DFT results

| Crystal | Space group | Functional | Mean atomic volume [Å^3/atom] |
|---|---|---|---|
| trigonal Mg2ZnSb2 | P3m1, no. 156 | PET-MAD-S 1.6 (machine-learned potential) | 24.7 |
| tetragonal BaAgCuBi2 | P4/nmm, no. 129 | LDA | 25.8 |